Calculated properties

Compound & Symmetry & System & Functional & Remark & Result \\
\hline
Mg$_3$Zr$_2$ & R$\bar{3}$m & - & HISS & - & density of states within about 0.4 eV of the Fermi level 0.479 states/eV per atom \\
W$_2$V$_2$S$_5$Se$_3$ & P3m1 & phosphorus substitutional on sulfur (site 1 of 5), doped with 20% phosphorus & MS-PBEl & - & density of states within about 0.4 eV of the Fermi level 0.257 states/eV per atom; spin polarisation near the Fermi level 6.57 %; net spin moment of the cell 1.192 μB; largest spin moment on one atom 1.019 μB \\
HfGa2-type TiAl$_2$ & - & manganese substitutional on aluminum (next to 6 Al and 6 Ti), doped with 12.5% manganese & HSE06 hybrid DFT & - & density of states within about 0.4 eV of the Fermi level 0.390 states/eV per atom; spin polarisation near the Fermi level -10.75 %; net spin moment of the cell 2.455 μB; largest spin moment on one atom 3.846 μB \\
LaIr$_2$Ga$_2$ & I4/mmm & - & HSE06 hybrid DFT & - & density of states within about 0.4 eV of the Fermi level 0.373 states/eV per atom \\
NbWMo$_2$Te$_8$ & P$\bar{6}$m2 & arsenic substitutional on tellurium (site 4 of 4), substitution level 1/32 & HSE06 hybrid DFT & doubtful: the cells may differ in a second way, such as a distortion that only some of them made, so their differences needn't come from the stated change & density of states within about 0.4 eV of the Fermi level 0.287 states/eV per atom \\
AlB2-type YB$_2$ & - & lead substitutional on yttrium, substitution level 1/8 & HSE06 hybrid DFT & - & density of states within about 0.4 eV of the Fermi level 0.259 states/eV per atom \\
Sb2AsS2 & C2/m & Na substituting for Sb (5-fold site), 1 in 12 & rVV10 & - & density of states within about 0.4 eV of the Fermi level 0.369 states/eV per atom \\
SrPdIn$_4$ & P2$_1$/m & - & HISS & - & density of states within about 0.4 eV of the Fermi level 0.329 states/eV per atom \\
Al$_3$B$_4$N$_6$As & R3m & germanium substitutional on boron (site 1 of 4), doped with 6.25% germanium & HSE06 hybrid DFT & - & density of states within about 0.4 eV of the Fermi level 0.049 states/eV per atom \\
NiAs-type SnCu & P63/mmc & Pt substituting for Cu, 1 in 16 & HISS & - & density of states within about 0.4 eV of the Fermi level 0.251 states/eV per atom \\
B2 CoAl & Pm$\bar{3}$m & zinc substitutional on aluminum, substitution level 1/16 & r²SCAN+SOC & - & density of states within about 0.4 eV of the Fermi level 0.379 states/eV per atom \\
Cu$_2$Ti$_3$CrS$_8$ & R$\bar{3}$m & tellurium substitutional on sulfur (next to 1 Cu and 3 Ti), substitution level 1/16 & DFT-LDA & not the ground state & density of states within about 0.4 eV of the Fermi level 0.470 states/eV per atom; largest spin moment on one atom 2.906 μB \\
TaRu$_2$Fe & Fm$\bar{3}$m & neutral ruthenium-on-tantalum antisite, simulation box of 32 atoms & DFT (PBEsol) & doubtful & density of states within about 0.4 eV of the Fermi level 0.792 states/eV per atom; spin polarisation near the Fermi level -13.18 %; net spin moment of the cell 34.12 μB; largest spin moment on one atom 3.149 μB \\
Hf3Ge2 & P4/mbm & Pt substituting for Ge, 1 in 12 & r2SCAN meta-GGA & - & density of states within about 0.4 eV of the Fermi level 0.641 states/eV per atom \\
Sr$_3$Ag$_2$Fe$_2$O$_5$S$_2$ & I4/mmm & neutral oxygen vacancy (site 2 of 2), simulation box of 28 atoms & WC & not the ground state & density of states within about 0.4 eV of the Fermi level 0.303 states/eV per atom; spin polarisation near the Fermi level -55.16 %; net spin moment of the cell 16.53 μB; largest spin moment on one atom 3.497 μB \\
Ni$_9$Ag$_2$AuC$_3$ & P$\bar{3}$m1 & - & r2SCAN meta-GGA & - & density of states within about 0.4 eV of the Fermi level 0.766 states/eV per atom; spin polarisation near the Fermi level -11.63 %; largest spin moment on one atom 0.297 μB \\
Hf5Si4 & P41212 & Sb substituting for Si (site 1 of 2), 1 in 16 & DFT (PBEsol) & - & density of states within about 0.4 eV of the Fermi level 0.486 states/eV per atom \\
ZrMnPt$_2$ & I4/mmm & silver substitutional on platinum, substitution level 1/16 & DFT (PBEsol) & - & density of states within about 0.4 eV of the Fermi level 0.682 states/eV per atom; spin polarisation near the Fermi level -46.60 %; net spin moment of the cell 26.61 μB; largest spin moment on one atom 3.370 μB \\
2H-NbS$_2$ & P6$_3$/mmc & lithium substitutional on niobium, substitution level 1/8 & r²SCAN+D3(BJ) & - & density of states within about 0.4 eV of the Fermi level 0.575 states/eV per atom \\
Co$_2$PdNi & P$\bar{6}$m2 & gallium substitutional on nickel, doped with 25% gallium & r2SCAN meta-GGA & - & density of states within about 0.4 eV of the Fermi level 0.904 states/eV per atom; spin polarisation near the Fermi level -67.39 %; net spin moment of the cell 18.2 μB; largest spin moment on one atom 2.049 μB \\
Sc4AsS3 & I4/mmm & neutral Sc vacancy (next to 1 As and 5 S), 32-atom cell & optB88-vdW & - & density of states within about 0.4 eV of the Fermi level 0.443 states/eV per atom \\
PdAgTl2Cl6 & I4/m & Cd substituting for Tl, 1 in 6 & DFT (PBEsol) & - & density of states within about 0.4 eV of the Fermi level 0.227 states/eV per atom \\
ScCoAl$_5$ & P4/mmm & - & DFT-LDA & - & density of states within about 0.4 eV of the Fermi level 0.334 states/eV per atom \\
L12 PdCu$_3$ & - & - & optB88-vdW & - & density of states within about 0.4 eV of the Fermi level 0.362 states/eV per atom \\